First-principles data

Q: What does r²SCAN+rVV10 give for Tl3BiTe (P21/m, #11)?
A: The nearest-neighbour spacing d(Bi–Bi) is 3.09 Å, the shortest Tl–Te bond length is 3.17 Å and the shortest Tl–Bi bond length is 3.28 Å.